crystal	symmetry	system	method	work function [eV]
MoWTa₄(110)	No. 123	9.1 Å film	N12	4.41